Calculated properties

We ran HSE06 hybrid DFT on a missing nitrogen atom near the interface of Al₀.₅Ga₀.₅N coherently grown on GaN(0001) (GaN side of interface 2, the N-face (0001̄) of GaN facing Al₀.₅Ga₀.₅N, 6.2 Å in, 4 Ga neighbours) (remark: one site in one model; this method missed its lab check) and found that its transition level above valence band of Al0.5Ga0.5N (+1/0) is 3.34 eV, its transition level below conduction band of Al0.5Ga0.5N (+1/0) is 0.81 eV, its transition level above valence band of GaN (0/-1) is 3.18 eV, its transition level below conduction band of GaN (0/-1) is 0.03 eV, its transition level above valence band of Al0.5Ga0.5N (0/-1) is 3.40 eV and its transition level below conduction band of Al0.5Ga0.5N (0/-1) is 0.74 eV.